Computed values

Task: estimate the strained cells' stresses (r2SCAN) result for monoclinic yttrium oxytungstate (P2/c, monoclinic).
Answer: longitudinal modulus, as AMSET was given it 271 GPa

Task: estimate the r²SCAN result for orthorhombic SrAg2GeTe4 (I222, orthorhombic).
Answer: net moment 0.0 μB per atom

Task: estimate the r²SCAN result for Sr6YGa(BO3)6 (R-3).
Answer: volume 12 Å³ per atom

Q: What does r²SCAN give for hexagonal YGaO3 (P63cm, hexagonal)?
A: The energy of formation is -3.0 eV per atom.